According to transition-state theory on r²SCAN+rVV10 (no better than guessing on published processes), the initial uptake of tricarbonyl(trimethylenemethane)ruthenium after the inhibitor aniline (100 Pa; a full layer wherever it stays) on bare Ru(0001) versus amorphous Si3N4 with 4.3 F and 4.3 NH per nm² (partial pressure of the precursor: 10 Pa) (remark: this method missed its lab check on sticking probabilities; first steps on ideal surfaces, not a film's selectivity; one patch of a glass that a learned potential made; the limits are for a further step that takes 1 s or no time; the slab has a lower form; this approach missed its lab check on selectivity; uptake on Ru(0001) may be too high; uptake on fluorinated Si3N4 may be too low) has a lower limit of log10 of the uptake rate on Ru(0001) over that on fluorinated Si3N4 (250 °C) of 12.9, a lower limit of log10 of the uptake rate on Ru(0001) over that on fluorinated Si3N4 (350 °C) of 11.6, a upper limit of log10 of the uptake rate on Ru(0001) over that on fluorinated Si3N4 (250 °C) of 15.1 and a upper limit of log10 of the uptake rate on Ru(0001) over that on fluorinated Si3N4 (350 °C) of 14.3.